the reaction HCOOH* → CHOH* + O* on Rh(111) precovered with 6.0 CO per nm², 1.01 nm² cell
functional: rev-vdW-DF2
remark: this method missed its lab check on clean surfaces' barriers; the clean surface's value is doubtful
change in apparent activation energy relative to the clean surface, both measured from the gas phase: 0.04 eV

reaction Cu(dmap)2* → Cu(CH3N(CH3)CH2CH(CH2)O)(dmap)* + H* on Al-terminated θ-CuAl2(001) precovered with 5.5 CH3 per nm², 1.83 nm² cell, dmap: 1-dimethylamino-2-propoxide
functional: RPBE//rev-vdW-DF2
remark: the surface itself rearranges; the layer rearranges into a higher form than its reference, and a lower one may exist; it binds differently on the clean surface
change in apparent activation energy relative to the clean surface, both measured from the gas phase: 2.13 eV

BH3* → BH2* + H* on Mo(110) precovered with 8.9 Cl/nm², 1.12 nm² surface supercell
functional: optB88-vdW//rev-vdW-DF2
remark: the same calculation in rev-vdW-DF2 missed its lab check on clean surfaces' barriers
change in apparent activation energy relative to the clean surface, both measured from the gas phase: 1.78 eV

HCHO* → CH2* + O* on Ir(111) precovered with 13.6 F/nm², 1.03 nm² surface supercell
functional: optB88-vdW//rev-vdW-DF2
remark: the same calculation in rev-vdW-DF2 missed its lab check on clean surfaces' barriers; the barrier may be too high, as the path starts above the reactants' lowest state; the clean surface's value is doubtful
change in apparent activation energy relative to the clean surface, both measured from the gas phase: -0.11 eV